Simulation summary

When a Ti$_3$Ir(110) slab [#225] (6.6 Å film) is calculated with DFT (PBEsol), the work function is 4.3 eV. When a Mg$_6$InGa$_5$(010) slab [#12] (19.3 Å film) is calculated with mTASK, the work function is 3.3 eV. When a PdAuIn$_2$(110) slab [#225] (4.7 Å film) is calculated with DFT (PBEsol), the work function is 4.5 eV. We ran DFT (r2SCAN) on a substitutional W impurity at the Mo site (WMo) (next to 6 Se) in a sheet of NbMo$_2$Se$_4$Te$_2$ (1 in 6) (remark: doubtful: the cells may differ in a second way, such as a distortion that only some of them made, so their differences needn't come from the stated change) and found that its work function is 5.4 eV. We ran hybrid DFT (HSE06) on the (10-10) surface of beta-Nb2C [P-31m] (6.2 Å film) and found that its work function is 3.5 eV. We ran DFT (PBEsol) on a HfZr$_2$NbN$_4$(110) slab [#123] (4.5 Å film) and found that its work function is 2.9 eV. When an isolated sheet of HfSbSe$_4$ [#12] (1 layer) is calculated with HSE06+D3(BJ) (remark: doubtful), the work function is 5.7 eV. We ran HSEsol on a (001)-oriented slab of Ti$_2$MoGe$_2$Si$_4$ (about 13 Å thick (on the ordered crystal's own axes), with Sn for the outermost Si) (remark: doubtful) and found that its work function is 3.7 eV. When a (101)-oriented slab of SrNi$_4$Sn$_2$ (about 8 Å thick, with Pd for the outermost Ni) is calculated with hybrid DFT (HSE06), the work function is 3.7 eV. We ran HISS on a WPt$_5$(100) slab [#65] (5.8 Å film) and found that its work function is 5.4 eV. We ran DFT (LDA) on the (100) surface of Ti2BN [Cmcm] (7.8 Å film) and found that its work function is 3.8 eV. When a Hf$_2$TiCrN$_4$(100) slab [#119] (10.9 Å film) is calculated with WC, the work function is 2.7 eV. When a LaIrAl$_3$(100) slab [#107] (8.6 Å film) is calculated with BLYP, the work function is 3.5 eV. We ran DFT (PBEsol) on the (010) surface of TaV2N [C2/m] (8.7 Å film) and found that its work function is 4.4 eV. When an ordered MgZr$_{0.5}$Ti$_{0.5}$(110) slab [#99] (4.2 Å film) is calculated with DFT (LDA), the work function is 3.7 eV. When a Ba$_6$PdAg$_5$(100) slab [#65] (8.4 Å film) is calculated with r2SCAN+D3(BJ)-ATM, the work function is 2.4 eV.